## α-CaF2, F_i defect, charge -1, atom: F with 8 F at 2.50 to 2.51 Å and 6 Ca at 2.59 Å, part of the defect
HSE06 ΔSCF on r²SCAN geometries results
remark: such values missed their lab check, which had only other elements
F 1s binding energy shift with respect to the pristine bulk: -2.29 eV